First-principles data

Calculations on the reaction SiMe3(NMe2) → SiMe3* + NMe2* (dissociative adsorption) on unpassivated Re(0001) surface (surface cell area 1.05 nm²) with r2SCAN+rVV10 yield a zero-point correction to the adsorption energy before reaction of -0.02 eV and a zero-point correction to the reaction energy (from the separated reactants to the product) of -0.07 eV.

Calculations on the reaction O(surface) + 1/2 S2(g) → S(surface) + 1/2 O2(g) on bixbyite Y2O3(111) with 9.3 O nm⁻² substituted by S, starting from the clean surface (surface unit cell of 1.94 nm²) with rev-vdW-DF2//r2SCAN+rVV10 (remark: not checked against measurements; a rebuilt layer, which a real surface needn't reach) yield a mean reaction energy (from zero up to this coverage) of 1.90 eV.

Calculations on the Li-vacancy pair (Li_Ga–V_O) in β-gallium sesquioxide (charge +1, spin 1/2, on the Ga site with 4 O at a mean 1.84 Å and the O site with 3 Ga at a mean 1.91 Å, about C1 symmetry, nucleus: Ga with 6 O at 1.92 to 2.07 Å, 2.03 Å from the atom with the most spin) with r2SCAN on HSE06 geometries (remark: the isotropic part lacks core polarization; in a test radical the isotropic part was over 25% off the all-electron value) yield an isotropic ⁶⁹Ga hyperfine coupling a of -51.9 MHz and an axial ⁶⁹Ga hyperfine coupling b (A∥ = a + 2b) of -0.58 MHz.

Calculations on the etch step *Al + *OH + HBr(g) → *Al-Br + H2O(g) (HBr turning OH into H2O) on hydroxylated α-Al2O3(0001), with 5.1 terminal OH and 5.1 bridging OH per nm² (1.37 nm² cell) with r2SCAN+rVV10 (remark: other bonds change too; the saddle covers only a later part of the step; so low a frequency is only rough) yield a lower bound on the transition state's imaginary frequency of 71 cm-1.